Calculated properties

According to DFT (r2SCAN), a N3≡Ga• dangling bond near the SiO2/GaN polar-face interfaces (0.7 Å into the GaN from interface 1, the Ga face, (0001), of GaN against SiO2, total charge 0, reaction: among the atoms of Ga-H + HCl, a step that breaks Ga-H and O-H and forms Ga-Cl and H-H) (remark: one path at one site in one model; a more direct path may be much lower; only H's modes are counted; not checked against measurements) has a zero-point correction to the forward barrier (with hydrogen) of -0.097 eV, a zero-point correction to the forward barrier (with deuterium) of -0.069 eV, a zero-point correction to the reverse barrier (with hydrogen) of -0.037 eV, a zero-point correction to the reverse barrier (with deuterium) of -0.026 eV, a zero-point correction to the reaction energy (with hydrogen) of -0.060 eV and a zero-point correction to the reaction energy (with deuterium) of -0.042 eV.

According to DD-PBE0 on HSE06 geometries, W on In's site in InGaZnO4 (P2/m) (Ga and Zn ordered in rows, charge +1, spin 1, on the In site with 6 O at a mean 2.19 Å, about C2h symmetry, nucleus: Zn with 4 O at 1.96 to 2.04 Å, 3.55 Å from the atom with the most spin, mean of 4 alike) (remark: sensitive to the k-mesh) has a quadrupole coupling eQVzz/h of ⁶⁷Zn of 7.93 MHz and a net spin on the atom (in its Voronoi cell) of 0.002 electrons.

At the hybrid DFT (HSE06) level, the (N_{O}–Cu_{i}) defect complex in α-alumina (charge +2, spin 1, about C1 symmetry, nucleus: Cu with 5 O at 1.93 to 2.01 Å, 1 N at 1.94 Å and 2 Al at 2.26 to 2.28 Å, part of the defect and with the most spin) (remark: transition-metal guests' couplings missed their lab check; much of the isotropic part may be the PAW potential's error; the orbital term is left out, and may be large) shows a principal ⁶³Cu hyperfine value (smallest in size) of -171 MHz, a principal ⁶³Cu hyperfine value (middle in size) of -186 MHz, a principal ⁶³Cu hyperfine value (largest in size) of -329 MHz and a core-polarization part of the isotropic ⁶³Cu hyperfine coupling of -129 MHz.

At the rev-vdW-DF2 level, the reaction ZrBr3* → ZrBr2* + Br* on Al-terminated D023-ZrAl3(110) (remark: this method missed its lab check) shows an activation barrier from the adsorbed reactant of 0.27 eV.

According to harmonic transition-state theory on optB88-vdW//rev-vdW-DF2, the splitting of adsorbed C2H5 into adsorbed C2H4 and one hydrogen adatom on the silicon-terminated (210) face of HfSi (axis lengths b < c < a) (remark: the same calculation in rev-vdW-DF2 missed its lab check on barriers) has a log10 of the forward rate constant in s⁻¹ (200 °C) of 9.7, a log10 of the forward rate constant in s⁻¹ (300 °C) of 10.3, a log10 of the forward rate constant in s⁻¹ (400 °C) of 10.8 and a log10 of the backward rate constant in s⁻¹ (300 °C, per site at unit coverages) of 9.7.

At the rev-vdW-DF2 level, the surface reaction HCl(a) → Cl(a) + H(a) over Si-terminated PtSi(011) (cell axes b < a < c) precovered by Pt at 7.6 per nm² (1.58 nm² cell) (remark: this method missed its lab check on clean surfaces' barriers; the layer has a lower arrangement that the search missed; the saddle has no imaginary mode on a rigid slab) shows an energy of the transition state relative to the gas-phase reactant of -0.31 eV.

According to optB86b-vdW on r2SCAN geometries, a Be_{Al} center in tetragonal Al3 Ru2 (I4/mmm) (the lowest of the inequivalent sites, rich limits set by the pure elements or spontaneous vacancies, ignoring other compounds) (remark: not checked against measurements) has a solution energy (Ru-rich, Be from bulk Be) of -0.29 eV and a solution energy (Al-rich, Be from bulk Be) of 0.83 eV.

According to ωB97M-V/SMD//B3LYP-D4 with no outer waters, [Ag(C3H4N2)2]⁺(aq) (linear, singlet, ligand bound by 2 ring N, protonated at ring N ×2; ligand, in any protonation state: pyrazole) has a Wiberg bond order from Ag to the ligand's ring N of 0.29.

According to r2SCAN+rVV10, a free-standing (101)-oriented anatase TiO2 film (I41/amd, 6 cation layers thick) (2×1 cell, bare, doped with 2 Gd for Ti and 1 O vacancy per 39 Å² cell, dopants in the middle layers) (remark: not checked against measurements) has a mean change on doping in the bond vectors of cation layer 1 (counted from the surface, mean of both faces) of 0.05 Å, a mean change on doping in the bond vectors of cation layer 2 (counted from the surface, mean of both faces) of 0.19 Å and a mean change on doping in the bond vectors of cation layer 3 (counted from the surface, mean of both faces) of 0.53 Å.

According to hybrid DFT (HSE06), interstitial Rh in wurtzite GaN (P63mc) (charge +2, spin 1/2, about Cs symmetry, nucleus: Ga with 4 N at 1.82 to 2.07 Å and 1 Rh at 2.29 Å, 2.29 Å from the atom with the most spin) (remark: the isotropic part lacks core polarization) has a principal ⁶⁹Ga hyperfine value (smallest in size) of -27.7 MHz, a principal ⁶⁹Ga hyperfine value (middle in size) of -31.9 MHz and a principal ⁶⁹Ga hyperfine value (largest in size) of -32.5 MHz.

At the ωB97X-D3(BJ) level, the gas-phase reaction MoCl5 + Si(OH)(NH2)3 → Mo(OSi(NH2)3)Cl4 + HCl (second reactant: a molecular model of a silanol on nitride; surface modeled: silicon nitride) (remark: the new group bends back onto the metal, which a surface may not allow) shows a reaction entropy at 298 K and 1 bar of -55.2 J/(mol K) and a zero-point contribution to the reaction enthalpy of -4.8 kJ/mol.

At the r2SCAN on r2SCAN+rVV10 geometries level, a surface Si atom (bonded to 3 N, and to C of the adsorbate; 0.2 Å below the adsorbate-free surface's top heavy atom; Si-N 1.61 to 1.79 Å, Si-adsorbate C 1.95 Å) beside reacted hexafluorobutadiene (split into C2F3 (on N and Si), C2F2 (on N and Si) and F (on Si)) on clean (0001) surface of β-Si3N4 (coverage 0.67 per nm²) (remark: the surface is metastable, as it has a lower form; other products may be lower) shows a Bader charge of Si (ground state) of 2.99 e and a Bader charge of Si (with the core hole, counting its charge) of 2.74 e.

At the DFT (r2SCAN) level, a Zn atom (bonded to 3 O; to 4 O without the defect; 2.54 Å from the defect) at an O vacancy holding one H (charge +1; as H on metal; the missing O was bonded to 1 Ga and 3 Zn; nearest metals Ga at 1.8 Å, Zn at 2.1 Å, Zn at 2.4 Å, Zn at 2.5 Å and In at 3.2 Å) in amorphous In-Ga-Zn oxide (In:Ga:Zn = 3:2:1) (remark: not checked against measurements; a learned potential made the glass; without the cell's charged background, about 0.2 eV higher per unit of positive charge; with the core hole its sign may differ) shows an initial-state Zn 1s binding-energy shift (relative to its element's mean in the defect-free film) of 0.49 eV and an initial-state Zn 1s binding-energy shift (relative to the same atom without the defect) of 0.81 eV.

At the DFT (r2SCAN) level, a Ga atom (bonded to 4 O; 3.69 Å from the defect) at an O vacancy holding two H (charge +2; as one H on metal and a hydroxyl; the missing O was bonded to 4 In; nearest metals In at 2.1 Å, In at 2.5 Å, In at 2.6 Å, In at 3.1 Å and In at 3.7 Å) in amorphous In-Ga-Zn-O (In:Ga:Zn = 3:1:1) (remark: such values missed their lab check; a learned potential made the glass; the sign means little, as η is near 1) shows a quadrupole coupling C_Q of ⁷¹Ga of -22.6 MHz and a field-gradient asymmetry η of 0.93.

According to harmonic transition-state theory on optB88-vdW//rev-vdW-DF2, the reaction Ta((CH3)3CN)(HN(CH3)2)(N(CH3)2)2(NH)* → Ta((CH3)3CN)(N(CH3)2)2(NH)* + HN(CH3)2* on N-terminated ε-TaN(10-11) (remark: the same calculation in rev-vdW-DF2 missed its lab check on barriers; only an estimate, as no saddle converged) has a log10 of the forward rate constant in s⁻¹ (200 °C) of 6.9, a log10 of the forward rate constant in s⁻¹ (300 °C) of 8.0, a log10 of the forward rate constant in s⁻¹ (400 °C) of 8.8 and a log10 of the backward rate constant in s⁻¹ (300 °C, per site at unit coverages) of -9.0.

At the HSE06-D3(BJ)//r2SCAN+rVV10 level, the etch step (*O)2SiF2 + ClF3(g) → (*O)SiF3 + *OClF2 (ClF3 breaking the Si-O back bond) on non-crystalline SiO2 bearing 4.1 fluorine atoms per nm² (at the Si that starts bonded to F at 1.56, F at 1.58, O at 1.60 and O at 1.61 Å, whose 1.61 Å bond breaks, 1.45 nm² cell) (remark: r2SCAN+rVV10 missed its lab check on barriers; a lower path may exist; one patch of a glass that a learned potential made; one site of one small amorphous model; the surface is metastable, as it has a lower form) shows an activation barrier (from the adsorbed state) of 1.01 eV, a transition-state energy (relative to the separated reactants) of 0.64 eV, a reverse barrier of 0.74 eV and an overall barrier (largest rise from any state to a later one) of 1.01 eV.

At the HSE06-D3(BJ)//r2SCAN+rVV10 level, the reaction Zr* + 4 F* + CO(g) → ZrF4(CO)(g) at the added Zr atom (originally bonded to 6 F) on β-ZrF4(100) with one added ZrF4 unit (1.54 nm² cell) (remark: not checked against measurements) shows an overall reaction energy per atom removed of 1.34 eV.

According to hybrid DFT (HSE06), a Si dangling bond (backed by one Ge, one O and one Si) near the interface of HfO2/SiO2 on Si0.5Ge0.5(001) strained to Si (0.7 Å into the Si0.5Ge0.5 from interface 1, the upper (001) face of Si0.5Ge0.5 against SiO2, total charge 0, reaction: Si-H → bare Si + H in a nearby bond) (remark: one path at one site in one model; this method missed its lab check) has a forward barrier of 3.16 eV, a reverse barrier of 0.85 eV and a reaction energy (final less initial state) of 2.30 eV.

According to ωB97M-V//ωB97X-D3(BJ), the gas-phase ligand exchange Ru(Me-amd)2(CO)2 + SiH(CH3)3 → RuH(Me-amd)(CO)2 + Si(CH3)3(N(C(CH3)(NCH3))(CH3)) (Me-amd: N,N'-dimethylacetamidinate) (remark: not checked against measurements; part of the path wasn't followed, so the barrier may be higher) has an activation enthalpy at 298 K (from separated reactants, singlet path) of 73.8 kJ/mol.

At the DFT (r2SCAN) level, an O atom (bonded to 1 Ga and 3 Zn; 3.53 Å from the defect) at interstitial H (charge -1; as a hydroxyl; nearest metals Zn at 2.4 Å, Ga at 2.4 Å, Zn at 2.4 Å, Zn at 2.6 Å and Ga at 3.2 Å) in gallium zinc oxide (amorphous, 1 Ga per 1 Zn) (remark: such values missed their lab check; a learned potential made the glass; metals trap two of the electrons; includes a lasting rearrangement of the glass) shows a quadrupole coupling C_Q of ¹⁷O of 2.64 MHz and a field-gradient asymmetry η of 0.13.

According to r2SCAN+rVV10, polar orthorhombic (Pca21) ZrO2 (clamped to the polar phase's (011) plane at +3% biaxial strain, in its own lowest orientation) has a volume per cation site of 35.18 Å³ and a mean in-plane stress (positive if tensile) of 9.0 GPa.

According to DFT-PBEsol, wurtzite AlN with Ca on 8.33% of the cation sites and Ti on 8.33% of the cation sites ((0001) film at -2% biaxial strain, one quasi-random Al40Ca4Ti4N48 cell, lowest unconstrained path found for polarization reversal in 48 formula units) (remark: not checked against measurements) has a switching barrier of 85.9 meV per formula unit.

According to DFT-PBEsol, I atom adsorption on the (100) surface of cubic copper (Fm-3m) (unreconstructed, with the step along [011], on the vicinal (9 -1 1) surface with terraces 11.4 Å wide, one I per 7.6 Å of step, with I at the step, bonded to 2 Cu of the step's edge and 1 Cu of the step's foot) has a height above the unrelaxed step edge of 0.95 Å, an offset from the unrelaxed step edge towards the lower terrace of 1.95 Å and a shortest I-Cu distance of 2.59 Å.

According to HSE06 on r2SCAN geometries, an O atom (bonded to 4 Zn; 3.42 Å from the defect) at an O vacancy holding one H (charge -1; as H on metal; the missing O was bonded to 1 Ga and 3 Zn; nearest metals Ga at 1.7 Å, Zn at 1.8 Å, Zn at 2.3 Å, Zn at 2.6 Å and Zn at 3.1 Å) in gallium zinc oxide (amorphous, 1 Ga per 5 Zn) (remark: such values missed their lab check; a learned potential made the glass; it may ionize in a larger cell; metals trap two of the electrons, and in HSE06 such forms are almost never as stable as charge +1) has a quadrupole coupling C_Q of ¹⁷O of -1.65 MHz.